Within PBE+D3(BJ), orthorhombic Mo2S3Te [Imm2] ((010) plane strained biaxially by +2.25%) is found to have an energy relative to the unstrained cell of 12.97 meV/atom and a mean in-plane stress, positive in tension of 4.847 GPa.
Within PBE+U, MgVGeO5 [P-1] is found to have a lattice constant a of 5.187 Å, a lattice constant b of 5.615 Å and a lattice constant c of 6.904 Å.
Within PET-OMat-S (machine-learned potential), a 2D sheet of germanium(II) sulfide is found to have a mean in-plane Young's modulus of the sheet of 22.08 N/m.
Na2CuCl3 [P-3m1] was studied in WC, where its computed smallest direct gap equals 1.944 eV.